Computed values

LAK gives HfGeSi4N8 (Pm) (remark: doubtful: it includes the strain energy of another functional's geometry) a ΔH_mix relative to GeSi2N4 (Pm) and HfSi2N4 (Pm) of 17.78 meV atom⁻¹.